First-principles data

Cl substituting for Ir at the IrAl(110)/Ta-terminated WC-type TaN(0001) coincidence interface (1.14 nm² of interface per solute atom, surface cell ratio 9:16, relative rotation 5.9°, residual TaN strain -0.4% / -4.2%) was studied in r²SCAN (remark: not checked against measurements; an idealized interface, with no sites tried inside the TaN; the host has moments that may be an artifact; the conductor would break within itself first), where its segregation energy at the TaN fracture surface relative to substitutional solute in bulk IrAl (negative if favourable) equals -6.30 eV.

S substituting for Ir at the metastable form of the coincidence interface of IrAl(110) with O-terminated α-quartz SiO2(0001) (1.27 nm² of interface per solute atom, surface cell ratio 10:6, relative rotation 0°, residual SiO$_{2}$ strain 1.4% / -0.6%) was studied in r²SCAN (remark: not checked against measurements; an idealized interface, with no sites tried inside the SiO2; the partner has distorted; the clean interface may be only metastable; the host has moments that may be an artifact; the fracture surfaces are metastable; a lower, rearranged form isn't counted; the conductor would break within itself first; the bare oxygen-rich face may have a lower form), where its free-surface segregation energy (substitutional, bulk IrAl reference, solute on the IrAl fracture face, negative = binding) equals -6.17 eV.